We ran DFT (r2SCAN) on a (101) slab of dichromium phosphide (space group Pnma, no. 62) and found that its surface energy σ is 1.38 J/m2.
When a (101) slab of moganite-type aluminium orthophosphate (space group P2/c, no. 13) is calculated with DFT (r2SCAN), the surface energy σ is 0.96 J/m2.
We ran DFT (r2SCAN) on the (20-1) surface of BiGaO3 (space group C2/c) and found that its surface energy σ is 0.88 J/m2.
When a (100) slab of MgZn3Se4 (space group P-43m, no. 215) is calculated with DFT (r2SCAN), the surface energy σ is 0.56 J/m2.
We ran DFT (r2SCAN) on a (201) slab of Ag2MnCO2F6 (space group C2/m, no. 12) and found that its surface energy σ is 0.35 J/m2.
We ran r²SCAN+U on a (10-17) slab of Ni2ScRuO6 (space group R3, no. 146) (remark: may be polar) and found that its surface energy σ is 1.44 J/m2.
When the (100) surface of Hg3Cd4Te6I2 (space group Cm) is calculated with r²SCAN+rVV10, the surface energy σ is 0.26 J/m2.
When a (110) slab of Ba2PaVO6 (space group Fm-3m, no. 225) is calculated with DFT (r2SCAN) (remark: may be polar), the surface energy σ is 1.04 J/m2.
We ran DFT (r2SCAN) on a (11-22) slab of Ni3PdP2 (space group P-62m, no. 189) (NSP calculation) and found that its surface energy σ is 0.97 J/m2.
When a (0001) slab of Ra2Ba3AuSb3 (space group P63/mcm, no. 193) is calculated with DFT (r2SCAN) (remark: may be polar), the surface energy σ is 0.53 J/m2.
We ran DFT (r2SCAN) on a (310) slab of antiperovskite manganese copper nitride (space group Pm-3m, no. 221) and found that its surface energy σ is 1.74 J/m2.
We ran DFT (r2SCAN) on the (10-14) surface of LaCoSi2 (space group R-3m) (no spin) and found that its surface energy σ is 1.32 J/m2.
When the (110) surface of Sr4Ca4Ti3Ge5O24 (space group P1) is calculated with DFT (r2SCAN), the surface energy σ is 1.26 J/m2.
When a (110) slab of Fe6CoPt2 (space group I4/mmm, no. 139) is calculated with DFT (r2SCAN), the surface energy σ is 2.23 J/m2.
When a (110) slab of Nb4Fe5Sb4 (space group P-43m, no. 215) is calculated with DFT (r2SCAN), the surface energy σ is 1.59 J/m2.
We ran DFT (r2SCAN) on a (20-1) slab of CaReSiO5 (space group C2/c, no. 15) (remark: perhaps lowered by a distortion) and found that its surface energy σ is 1.52 J/m2.
When a (021) slab of Mn2Fe5GaN8 (space group Cmm2, no. 35) is calculated with DFT (r2SCAN), the surface energy σ is 1.69 J/m2.
We ran DFT (r2SCAN) on a (001) slab of YNb2Al4 (space group I4/mmm, no. 139) and found that its surface energy σ is 1.94 J/m2.
We ran DFT (r2SCAN) on a (20-1) slab of Ba3NF3 (space group P21/m, no. 11) and found that its surface energy σ is 0.27 J/m2.
When a (101) slab of Bi2Mg10Te7 (space group P21, no. 4) is calculated with r²SCAN+rVV10 (remark: perhaps lowered by a distortion), the surface energy σ is 0.42 J/m2.
We ran DFT (r2SCAN) on a (130) slab of Ti2TcO6 (space group Pnnm, no. 58) and found that its surface energy σ is 0.92 J/m2.
When a (01-12) slab of tungstia (space group R3c, no. 161) is calculated with r²SCAN+rVV10, the surface energy σ is 0.62 J/m2.
When a (100) slab of cobaltous bromide (space group Pnnm, no. 58) is calculated with r²SCAN+rVV10, the surface energy σ is 0.31 J/m2.
We ran r²SCAN+rVV10 on a (11-20) slab of Cs7Sn7SbSe12 (space group R3, no. 146) and found that its surface energy σ is 0.18 J/m2.
We ran r²SCAN+rVV10 on a (110) slab of lithium tetraiodogallate (space group P21/c, no. 14) and found that its surface energy σ is 0.14 J/m2.
We ran DFT (r2SCAN) on a (11-20) slab of ZrMn2Be3 (space group P6/mmm, no. 191) and found that its surface energy σ is 2.37 J/m2.
We ran DFT (r2SCAN) on the (010) surface of Cs2NaInBi2 (space group Ibam) and found that its surface energy σ is 0.10 J/m2.
When a (02-21) slab of Mn2Co3Ge (space group R-3m, no. 166) is calculated with DFT (r2SCAN), the surface energy σ is 1.92 J/m2.
We ran DFT (r2SCAN) on a (010) slab of indium orthovanadate (space group P-1, no. 2) and found that its surface energy σ is 0.64 J/m2.
We ran DFT (r2SCAN) on the (110) surface of MgOs2O6 (space group P42/mnm) and found that its surface energy σ is 1.35 J/m2.
We ran DFT (r2SCAN) on a (0001) slab of Ti2GaB2 (space group P-6m2, no. 187) and found that its surface energy σ is 2.25 J/m2.
When a (0001) slab of La2Be2GeAs (space group P63mc, no. 186) is calculated with DFT (r2SCAN), the surface energy σ is 1.23 J/m2.